First-principles data

We ran r²SCAN+rVV10 on ClF3 on an otherwise clean Al(111) surface (coverage 0.91 per nm², reacted: split into Cl (on Al) and 3 × F (on Al), 3 Cl-F bonds opened) and found that its nonlocal dispersion term of the adsorption energy is -0.16 eV.